Computed values

The reaction O-H* + HfCp(NMe2)3 → O-Hf(NMe2)3* + CpH (HfCp(NMe2)3 = (cyclopentadienyl)tris(dimethylamido)hafnium) on β-Si3N4(0001) surface with OH and NH densities of 6.0 and 6.0 nm⁻², respectively (1.50 nm² cell, gas at 10 Pa) was studied in transition-state theory on HSE06-D3(BJ)//r²SCAN+rVV10 (remark: r2SCAN+rVV10 missed its lab check on sticking probabilities; an approximate top, which may be no true saddle; the slab has a lower form; with estimated vibrations), where its lg(r_net / s⁻¹) per site, competing pathways excluded, T = 150 °C equals -8.7, its lg(r_net / s⁻¹) per site, competing pathways excluded, T = 250 °C equals -7.8, its lg(r_net / s⁻¹) per site, competing pathways excluded, T = 350 °C equals -7.2 and its lg(r_net / s⁻¹) per site, competing pathways excluded, T = 450 °C equals -6.8. bcc W(110) with one adsorbed C atom per cell (114 Å² surface cell) was studied in PBEsol + Boltzmann transport (remark: the same calculation in r2SCAN missed its lab check), where its diffusivity of surface scattering, 1 - p (0 if perfectly specular) equals 0.328, its current-direction-averaged slope of film resistivity versus inverse thickness per surface, thick-film limit equals 4.40 μΩ cm nm, its surface-scattering contribution to the resistivity–thickness product per surface, thick-film limit, current along [001] equals 5.32 μΩ cm nm, its surface-scattering contribution to the resistivity–thickness product per surface, thick-film limit, current along [1-10] equals 3.47 μΩ cm nm, its diffuse surface scattering cross section per defect equals 30.4 Å² and its Δ(ρt)/n_d with n_d in nm⁻² (clean surface as reference) equals 4.08 μΩ cm nm. Within r²SCAN, an aluminum–carbon defect pair (Al_Si–C_i) in diamond cubic Si (charge -1, Cs symmetry, atom: the defect's C, with 3 Si as neighbours) is found to have an ω_E (stiffest axis, all other atoms clamped) of 1009 cm⁻¹, an Einstein wavenumber along the intermediate principal axis (all other atoms fixed) of 682 cm⁻¹ and an Einstein-oscillator wavenumber ν̃_E for one atom vibrating along its axis of smallest force constant in an otherwise rigid lattice of 186 cm⁻¹. solid Ti(C17H29)(C7H7) (C17H29 has SMILES CC(C)c1c[c-](C(C)C)c(C(C)C)c1C(C)C, C7H7 has SMILES C1=CC=C[CH-]C=C1) (molecular crystal, space group P21/c, 4 formula units per primitive cell, hypothetical packing copied from the Zr analogue) was studied in rev-vdW-DF2 (remark: this method missed its lab check on differences between like compounds; this functional's sublimation energies depend on the pseudopotentials), where its magnitude of the static lattice energy (vibrations neglected) equals 135.6 kJ mol⁻¹, its sublimation enthalpy at 298 K, estimated as the static lattice energy magnitude minus 2RT equals 130.6 kJ mol⁻¹, its negative of the intermolecular lattice energy equals 140.4 kJ mol⁻¹ and its energy of the gas-phase optimised molecule relative to the isolated molecule in its crystal conformation equals -4.9 kJ mol⁻¹. gaseous B(NCO)3⁻ (doublet, anion of: tris(isocyanato)borane) was studied in ωB97X-D3(BJ), where its net atomic charge of boron in the Hirshfeld scheme equals 0.14 e, its Hirshfeld charge on each isocyanato ligand equals -0.38 e, its Hirshfeld ρ_s(B) equals 0.49 and its Hirshfeld spin population on each isocyanato ligand equals 0.17. Within r²SCAN, an O atom (bonded to 1 In and 2 Zn; 3.33 Å from the defect) at an O vacancy (charge +2; the missing O was bonded to 1 In and 2 Ga; nearest metals Ga at 2.2 Å, In at 2.6 Å, Ga at 3.0 Å, Zn at 3.4 Å and In at 3.5 Å) in amorphous phase of In-Ga-Zn-O with 1:3:2 cation stoichiometry (remark: such values missed their lab check; a learned potential made the glass; includes a lasting rearrangement of the glass) is found to have an electric quadrupole coupling constant C_Q of the O-17 nucleus of 5.54 MHz and a quadrupolar asymmetry of 0.51. Within B3LYP-D4/C-PCM, the first intermediate in the aqueous cleavage of the B-N bond of B(NH2)(OH)-NHB(NH2)2 (a cluster model of boron nitride) by acid hydrolysis with H3O⁺ (3 further explicit waters, etchant at 1 mol/L, associative path; at this point: adduct) is found to have a B-N bond distance (bond to the leaving group) of 1.486 Å. Ru(ads) on the CsCl-type RuSi(111) surface (Si termination) (ideal cut, lowest-energy termination) was studied in r²SCAN (remark: this method missed its lab check on pure metals' adatoms; this ideal face wouldn't be stable in equilibrium), where its activation energy for migration equals 2.01 eV and its total activation energy of diffusion (E_form + E_mig), stoichiometric crystal at 300 °C equals 3.31 eV. wurtzite Al0.83Sc0.17N with Gd on 4.17% of the cation sites (stress-free, one quasi-random Al38Sc8Gd2N48 cell) was studied in r²SCAN (remark: not checked against measurements), where its lattice parameter a equals 3.213 Å and its c-axis lattice constant equals 5.053 Å. Within harmonic transition-state theory on rev-vdW-DF2, the reaction Al(CH2CHCH2)(N(CH3)2)2* → Al(CH2CHCH2)(N(CH3)2)* + N(CH3)2* on Al/Co-terminated CoAl(110) (remark: this method missed its lab check on barriers; the program warned about an electronic state) is found to have a log10(k_1/s⁻¹), forward step, T = 200 °C of 8.2, a log10(k_1/s⁻¹), forward step, T = 300 °C of 9.3 and a log10(k_1/s⁻¹), forward step, T = 400 °C of 10.1. A Ga atom (bonded to 4 O; 3.03 Å from the defect) at interstitial H (charge -1; as a hydroxyl; nearest metals Ga at 2.4 Å, In at 2.5 Å, In at 2.6 Å, In at 2.8 Å and Ga at 3.0 Å) in low-density amorphous InGaZnO4 (4.75 g/cm³) was studied in r²SCAN (remark: such values missed their lab check; a learned potential made the glass; it may ionize in a larger cell; metals trap two of the electrons, and in HSE06 such forms are almost never as stable as charge +1; the sign means little, as η is near 1), where its ⁷¹Ga quadrupole coupling C_Q (eQV_zz/h) equals -21.3 MHz and its quadrupolar asymmetry equals 0.95. Within r²SCAN+rVV10, (Mg, H) co-doped anatase TiO2 (1 Mg_Ti + 2 H_i in 16 f.u.) (lowest arrangement found, stress-free, space group P1, the ideal anatase cell's axes a ≤ b) (remark: this method missed its lab check) is found to have a soft-mode wavenumber along a of 261 cm⁻¹, an ω_soft (E ∥ b) of 260 cm⁻¹, a soft phonon frequency for polarization along c of 334 cm⁻¹, a soft-mode fraction of the ionic dielectric constant along a of 0.30, a ratio of the soft-mode dielectric strength to the ionic permittivity along b of 0.24 and a Δε_soft/ε_ion along c of 0.57. Within scalar-relativistic ωB97M-V, an isolated pair of neutral Co and Pb atoms (lowest electronic state found, relative to the separate atoms) (remark: not checked against measurements) is found to have a pair interaction energy at an interatomic distance of 0.8 Å of 482.7 eV and a pair interaction energy at an interatomic distance of 0.9 Å of 298.9 eV. A surface Ir atom (bonded to 9 Ir, and to C of the adsorbate; 0.1 Å above the adsorbate-free surface's top heavy atom; one of 2 alike) beside reacted GaMe3 (split into CH3Ga (on Ir) and 2 × CH3 (on Ir)) on bare Ir(111) (coverage 0.98 per nm²) was studied in r²SCAN ΔSCF on r²SCAN+rVV10 geometries (remark: its lab check passed, but had no case like this; other products may be lower), where its Ir 4f7/2 binding energy (referenced to the Fermi level, calibrated to one measured line) equals 60.49 eV, its ΔE_B(Ir 4f7/2) relative to the substrate line equals -0.32 eV, its initial-state part of BE(Ir 4f7/2) − BE(substrate Ir 4f7/2) equals -0.42 eV and its ΔBE_final(Ir 4f7/2) vs. substrate peak equals 0.10 eV. Within optB88-vdW//rev-vdW-DF2, the formation of MoH* and H2* from MoH2* and H* on Si-terminated MoSi2(10-11) (hexagonal phase) (remark: this method puts whole depositions too far uphill; the surface itself rearranges; an adsorbed atom has sunk below the surface) is found to have a ΔE_rxn (species adsorbed separately) of 0.73 eV. Within transition-state theory on rev-vdW-DF2//r²SCAN+rVV10, the reaction Mo(C6H6)2 → C12H11Mo* + H* (by C-H scission) on bare C54-TiSi2(001) (1.57 nm² cell, gas at 10 Pa) (remark: this method missed its lab check on sticking probabilities; a lower, reacted state exists; the saddle may be that of another motion; the slab has a lower form) is found to have an Arrhenius activation energy E_a with the adsorbed state as initial state, T = 250 °C of 1.42 eV, a common logarithm of the forward reaction rate coefficient (per second, from the adsorbed state) at 250 °C of -0.8 and a log10 of the rate constant of the reverse reaction in s⁻¹ at 250 °C of -18.4.